Simulation summary

When ordered Ge0.5Si0.5O2 [P63, hexagonal] is calculated with HSE06@PBE, the calculated smallest direct gap is 6.384 eV.
We ran HSE06@PBE on a 2D sheet of In4TeSeS2 and found that its calculated smallest direct gap is 2.100 eV.